Calculated properties

## aqueous-phase rupture of the Si–O linkage by the HF₂⁻ ion in aluminum silicate modeled as the cluster Si(OH)₃-OAl(OH)₂(H₂O), 3 further explicit waters, etchant at 1 mol/L, associative path
PBE0-D3(BJ)/SMD//B3LYP-D4 results
remark: this method missed its lab check; includes the metal's uptake of water; the metal may hold too few waters; forms with a further bridge, which can be much lower, were left out
Gibbs free energy of the product complex relative to the separated reactants at 25 °C: -19.9 kJ mol⁻¹

## subsurface interstitial B under the Ru/Si-terminated CsCl-type RuSi(110) surface, 1.4 B atoms/nm², most stable site up to 2.15 Å deep
rev-vdW-DF2 results
remark: a host atom moved far off its site
lowest of the three vibrational frequencies of B (host atoms fixed): 210 1/cm
vibrational wavenumber of B in the frozen host (intermediate mode of three): 445 1/cm
wavenumber ν̃ of the highest of three localised boron vibrations in a static lattice: 684 1/cm

## InGaZnO₄ in the amorphous state, O atom (bonded to 2 In and 1 Zn; 3.89 Å from the defect) at interstitial H (charge +1; as a hydroxyl; nearest metals Zn at 2.2 Å, Zn at 2.4 Å, In at 2.5 Å, Ga at 2.7 Å and Ga at 2.8 Å)
LAK on r²SCAN geometries results
remark: such values missed their lab check; a learned potential made the glass
¹⁷O QCC (C_Q): 5.18 MHz

## polar orthorhombic (Pca21) ZrO₂ with Ba on 9.38% of the cation sites and compensating vacancies on 4.69% of the O sites, stress-free, one quasi-random Zr29Ba3O61 cell
DFT-LDA results
remark: the polar phase is strongly distorted
εr^S (static, mean): 28.7
static k value along the long a-axis at fixed strain: 25.2
static relative permittivity εr along the b axis at constant strain: 27.1
ε33^S (static, polar axis c): 33.8

## MgO:Be (rock salt, 1 Be_Mg in 16 f.u.), (001) film at -1% biaxial strain, space group Cm
DFT-LDA results
remark: not checked against measurements
strain energy with respect to the stress-free structure: 3.8 meV per formula unit
avg. in-plane stress (tensile +, compressive −): -3.5 GPa

## cleavage of the Ge–Sn bond by aqueous OH⁻ in the GeF₃-SnH₃ cluster model of GeSn, 3 further explicit waters, etchant at 1 mol/L, associative path
LC-ωPBE-D3(BJ)/SMD//B3LYP-D4 results
remark: this method missed its lab check
ΔG of the reactant complex vs. separated reactants (25 °C): 38.4 kJ mol⁻¹
free-energy difference at 25 °C (first intermediate, an adduct, minus separated reactants): -51.2 kJ mol⁻¹
Gibbs energy of the second transition state relative to the separated reactants (Ge-O forms and Ge-Sn breaks, 25 °C): 67.7 kJ/mol
ΔG of the second intermediate vs. separated reactants (bond broken, new group bound to the center, 25 °C): 54.1 kJ mol⁻¹
G(TS3, H transfer) − G(isolated reactants) at 25 °C: 63.8 kJ mol⁻¹
relative Gibbs energy of IM3 at 25 °C (bond broken, new group bound to the center, separated reactants = 0): 60.9 kJ mol⁻¹

## V_O near the Al₂O₃/GaN(0001) interface, 0.8 Å into the amorphous Al2O3 from interface 1, the Ga face, (0001), of GaN against Al2O3, at a site bonded to 2 Al + 1 Ga, Fermi level at the VBM of GaN, against O2 molecules
HSE06 hybrid DFT results
remark: one site in one model; a lower structure may be missing; not checked against measurements
formation energy for a defect charge of +2: 1.06 eV

## the gas-phase reaction Ti(NMe2)4 + NH3 → Ti(NH2)(NMe2)3 + HNMe2
transition-state theory on ωB97M-V//PBE0-D3(BJ) results
remark: not checked against measurements; the barrier from the reactants' complex may be much higher
log10 of the effective first-order rate constant in s⁻¹ for 100 Pa of coreactant at 200 °C: -4.2
log10 of the effective first-order rate constant in s⁻¹ for 100 Pa of coreactant at 300 °C: -3.0
log10 of the effective first-order rate constant in s⁻¹ for 100 Pa of coreactant at 400 °C: -2.1

## diamond cubic Si [Fd-3m], Cu on Si's site, net spin 1 μB at charge 0 and 0 μB at charge -1
r2SCAN meta-GGA results
remark: the spin is unsure; such energies were too low in their lab check
vertical PL energy, conduction band electron captured by the defect at q = 0: 0.38 eV
vertical electron photoionization energy of the defect in charge state -1: 0.52 eV
vertical PL energy, valence band hole captured by the defect at q = -1: 0.26 eV
vertical photoionization energy for hole emission from charge state 0: 0.40 eV

## pristine wurtzite ZnO(101̄0), etch step CF4(g) → CF3 (on 1 O) + F (on 2 Zn) (CF4 breaking its C-F bond), 1.34 nm² cell
transition-state theory on rev-vdW-DF2//r²SCAN+rVV10 results
remark: not checked against measurements
decadic logarithm of the barrier-crossing frequency per vacant site in s⁻¹ from the gas at 1 Torr and 25 °C: -28.6
decadic logarithm of the barrier-crossing frequency per vacant site in s⁻¹ from the gas at 1 Torr and 250 °C: -15.4
decadic logarithm of the barrier-crossing frequency per vacant site in s⁻¹ from the gas at 1 Torr and 600 °C: -8.1
log10 of the forward rate constant (s⁻¹) at 25 °C, starting from the adsorbed reactant: -21.4
log10 of the forward rate constant (s⁻¹) at 250 °C, starting from the adsorbed reactant: -7.1

## a-Al₂O₃-coated a-SiO₂, O atom (bonded to 1 Si at 1.65 Å and 2 Al at 1.89 to 1.93 Å; 0.8 Å into the amorphous SiO2 from the interface) in a stack
r²SCAN ΔSCF on HSE06 geometries results
remark: atoms' shifts narrowly missed their lab check; one small model of the interface; includes this model's interface dipole
O 1s CLS vs. mean BE inside a-Al₂O₃: 0.39 eV

## bare Ru(0001), ordered monolayer of the phosphonic acid C11H26NO3P (R-PO(OH)2 → RPO3H* + ½ H2, R = 11-aminoundecyl), 4.54 molecules per nm², 2 per cell
BEEF-vdW on rev-vdW-DF2 geometries results
remark: not checked against measurements
reaction energy per molecule relative to the uncoated surface and gas-phase molecules (negative = favorable): -2.16 eV
surface work function prior to functionalisation: 5.23 eV

## the reaction N2H4* → 2 NH2* on Mo(110) precovered with 1.7 (CH3)3CN per nm², 1.75 nm² cell
harmonic transition-state theory on optB88-vdW//rev-vdW-DF2 results
remark: the same calculation in rev-vdW-DF2 missed its lab check on clean surfaces' barriers
log10 of the rate constant of the forward reaction in s⁻¹ at 200 °C: 12.1
log10 of the rate constant of the forward reaction in s⁻¹ at 300 °C: 12.4
log10 of the rate constant of the forward reaction in s⁻¹ at 400 °C: 12.6
log10 of the reverse rate constant in s⁻¹ at 300 °C, per site at unit coverages: -13.1

## alpha-Al₂O₃, Cr dopant on an Al site (CrAl), charge 0, spin 3/2, about C3 symmetry, nucleus: Al with 6 O at 1.84 to 1.98 Å, 3.26 Å from the atom with the most spin, mean of 3 alike
DD-PBE0 on HSE06 geometries results
remark: the isotropic part lacks core polarization
isotropic component of the aluminum-27 hyperfine interaction: 2.64 MHz
²⁷Al anisotropic hyperfine constant b (A∥ = a + 2b): 0.69 MHz

## gas-phase dissociative ionization e⁻ + CuCl(NCMe) → Cu(NCMe)⁺ + Cl + 2 e⁻, NCMe: acetonitrile
ωB97M-V//ωB97X-D3(BJ) results
remark: not checked against measurements
thermodynamic threshold (T = 0 K): 10.52 eV

## SrCu₂Sb₂ [P4/nmm, #129], r2SCAN structure
LAK results
G/A (ballistic) across (001): 0.189 ×10¹⁵ S/m²
G/A (ballistic) across (100): 0.487 ×10¹⁵ S/m²
G/A (ballistic) across (110): 0.424 ×10¹⁵ S/m²
G/A (ballistic) across (101): 0.458 ×10¹⁵ S/m²
G/A (ballistic) across (111): 0.414 ×10¹⁵ S/m²